Calculated properties

compound & space group & functional & result \\
\hline
GaYN$_2$ & No. 10 & PET-MAD-S 1.6 (machine-learned potential) & VRH shear modulus G 88.24 GPa; Hill Young's modulus E$_H$ 226.7 GPa; VRH Poisson's ratio 0.284; v$_L$ (polycrystal) 6.781 km/s; polycrystalline shear wave velocity 3.721 km/s; Θ$_D$ (elastic) 537.1 K \\
Nb$_3$V & No. 123 & MACE-MPA-0 (machine-learned potential) & VRH shear modulus G 14.57 GPa; Hill Young's modulus E$_H$ 42.40 GPa; single-crystal elastic constant C11 185.0 GPa; single-crystal elastic constant C12 175.3 GPa; single-crystal elastic constant C13 117.3 GPa; single-crystal elastic constant C33 221.7 GPa \\
BaSrAl4O8 & P1 & PBEsol & VRH shear modulus G 41.29 GPa; Hill Young's modulus E$_H$ 105.7 GPa; highest zone-center phonon frequency of the computed cell 901.1 cm^-1; VRH Poisson's ratio 0.280; v$_L$ (polycrystal) 5.935 km/s; polycrystalline shear wave velocity 3.281 km/s \\
Ag$_3$Lu$_2$Ba & No. 123 & PET-OMat-S (machine-learned potential) & VRH shear modulus G 20.18 GPa; Hill Young's modulus E$_H$ 52.84 GPa; single-crystal elastic constant C11 68.06 GPa; single-crystal elastic constant C12 35.41 GPa; single-crystal elastic constant C13 33.25 GPa; single-crystal elastic constant C33 76.04 GPa \\
InHf$_5$ & No. 189 & PET-OMat-S (machine-learned potential) & VRH shear modulus G 50.94 GPa; Hill Young's modulus E$_H$ 131.7 GPa; single-crystal elastic constant C11 174.4 GPa; single-crystal elastic constant C12 68.99 GPa; single-crystal elastic constant C13 69.84 GPa; single-crystal elastic constant C33 187.7 GPa \\
Ra$_2$AsI & No. 166 & PET-MAD-S 1.6 (machine-learned potential) & VRH shear modulus G 8.12 GPa; Hill Young's modulus E$_H$ 21.43 GPa; single-crystal elastic constant C11 36.73 GPa; single-crystal elastic constant C12 10.89 GPa; single-crystal elastic constant C13 15.24 GPa; single-crystal elastic constant C33 24.51 GPa \\
CdSiF$_6$ & No. 148 & SevenNet-0 (machine-learned potential) & VRH shear modulus G 21.15 GPa; Hill Young's modulus E$_H$ 49.73 GPa; single-crystal elastic constant C11 48.32 GPa; single-crystal elastic constant C12 -0.91 GPa; single-crystal elastic constant C13 22.44 GPa; single-crystal elastic constant C33 62.43 GPa \\
Mo2WAl9 & Fmmm & PET-OMAD-S (machine-learned potential) & VRH shear modulus G 72.81 GPa; Hill Young's modulus E$_H$ 184.5 GPa; VRH Poisson's ratio 0.267; v$_L$ (polycrystal) 6.307 km/s; polycrystalline shear wave velocity 3.556 km/s; Θ$_D$ (elastic) 479.0 K \\
IrV$_4$ & No. 12 & MACE-MPA-0 (machine-learned potential) & VRH shear modulus G 82.52 GPa; Hill Young's modulus E$_H$ 220.5 GPa; VRH Poisson's ratio 0.336; v$_L$ (polycrystal) 5.891 km/s; polycrystalline shear wave velocity 2.928 km/s; Θ$_D$ (elastic) 409.2 K \\
PbSnCa$_4$Te$_6$ & No. 12 & PET-OMAD-S (machine-learned potential) & VRH shear modulus G 23.43 GPa; Hill Young's modulus E$_H$ 58.61 GPa; highest zone-center phonon frequency of the computed cell 191.4 cm^-1; mixing energy relative to Ca$_2$SnTe$_3$ and Ca$_2$PbTe$_3$ in the Immm structure 0.336 meV atom⁻¹; VRH Poisson's ratio 0.251; v$_L$ (polycrystal) 3.594 km/s \\
calcium metatantalate & No. 123 & PBEsol & VRH shear modulus G 96.00 GPa; Hill Young's modulus E$_H$ 250.3 GPa; single-crystal elastic constant C11 449.5 GPa; single-crystal elastic constant C12 58.07 GPa; single-crystal elastic constant C13 107.0 GPa \\
LuLaPS & No. 160 & PET-OMAD-S (machine-learned potential) & VRH shear modulus G 32.03 GPa; Hill Young's modulus E$_H$ 84.85 GPa; single-crystal elastic constant C11 119.2 GPa; single-crystal elastic constant C12 51.62 GPa; single-crystal elastic constant C13 69.99 GPa; single-crystal elastic constant C33 103.8 GPa \\